Simulation summary

Si(100)-(2×1):Br with one Br per dimer Si atom, one impact of a neutral 5 eV H atom, incident along the normal, aimed at a point 0.1 Å from the highest Si atom, on a line that passes 0.77 Å from Br 2.1 Å above the top and 0.10 Å from Si at the top, slab at 0 K by RPBE on r²SCAN geometries (remark: not checked against measurements; a longer run might end differently; one trajectory, not a mean) => irreversible energy change: relaxed slab with the H and all ejecta at rest, over the untouched slab and the free projectile -0.46 eV
Ta-doped In2O3 (Ia-3, 4.8×10²⁰ cm⁻³, 1.56% of In sites substituted), periodic array of neutral dopants, site beside 6 O, at the undoped r2SCAN lattice, site symmetry 2 by r²SCAN (remark: not checked against measurements; another form is close in energy, and other methods may prefer it) => average distance from Ta to its nearest neighbors 2.019 Å, shortest distance from Ta to an atom in its first coordination shell 1.956 Å, maximum nearest-neighbor (NN) distance d_max of Ta 2.132 Å, shift of Ta away from its nominal lattice site 0.02 Å, mean undoped-host bond length at the substitution site 2.189 Å, mean linear strain ε_lin if the fixed-cell constraint were released 0.121 %
NiSi (Pnma), randomly placed Mg atoms on Si sites, 3.1 per 100 lattice sites, or 6% of the Si sites by GGA-PBEsol => volumetric mass density 6.01 g/cm^3, volumetric strain with respect to the ideal crystal with an equal number of sites (error bar of at least 0.5 percentage points) 1.0 %
α-niobium dioxide, phosphorus incorporated on the oxygen sublattice (PO), on the 16f site with 3 Nb neighbours at a mean 2.04 Å, with the pure elements as reservoirs by HSE (remark: a lower state may be missing; not checked against measurements) => defect formation energy at mid-gap 6.05 eV, ground-state defect charge for E_F − E_V = E_g/2 1 e, formation energy in the +1 charge state with the Fermi level at the valence band maximum 5.30 eV, formation energy in the -1 charge state with the Fermi level at the valence band maximum 7.45 eV